Calculated properties

## a-Zr74N26
DFT-r2SCAN results
remark: a learned potential made the glass
mass per unit volume: 6.427 g/cc
mean coordination number: 10.9
mean bond length: 2.961 Å
formation energy per atom: -0.808 eV per atom

## amorphous 36.9Ta2O5·29.8TiO2·5Nb2O5·28.4TeO2
r2SCAN+rVV10 results
remark: a learned potential made the glass
mass per unit volume: 6.383 g/cc
E-modulus: 85.9 GPa
average cation CN: 5.27
mean bond length: 1.949 Å
formation energy per atom: -2.72 eV per atom

## amorphous 77.3SiO2·22.7B2O3
r2SCAN+rVV10 results
remark: a learned potential made the glass
mass per unit volume: 2.085 g/cc
average cation CN: 3.62
mean bond length: 1.541 Å
formation energy per atom: -2.82 eV per atom

## a-B0.67Al0.33O0.879N0.414
r2SCAN+rVV10 results
remark: a learned potential made the glass
mass per unit volume: 2.364 g/cc
E-modulus: 95.3 GPa
average cation CN: 3.46
mean bond length: 1.590 Å
formation energy per atom: -2.15 eV per atom

## a-(TiO2)0.49(TeO2)0.51
r2SCAN+rVV10 results
remark: a learned potential made the glass
mass per unit volume: 4.745 g/cc
E-modulus: 64.3 GPa
average cation CN: 4.64
mean bond length: 1.934 Å
formation energy per atom: -2.17 eV per atom

## a-Si0.95Ca0.05O1.3N0.433
r2SCAN+rVV10 results
remark: a learned potential made the glass
mass per unit volume: 2.503 g/cc
E-modulus: 108 GPa
average cation CN: 4.06
mean bond length: 1.711 Å
formation energy per atom: -2.43 eV per atom

## amorphous 47.2Ta2O5·41.5Nb2O5·11.3SiO2
r2SCAN+rVV10 results
remark: a learned potential made the glass
mass per unit volume: 5.643 g/cc
E-modulus: 77.3 GPa
average cation CN: 5.43
mean bond length: 1.935 Å
formation energy per atom: -2.93 eV per atom

## a-Hf0.56La0.44O1.166N0.41
r2SCAN+rVV10 results
remark: a learned potential made the glass
mass per unit volume: 7.904 g/cc
E-modulus: 104 GPa
average cation CN: 6.07
mean bond length: 2.292 Å
formation energy per atom: -3.16 eV per atom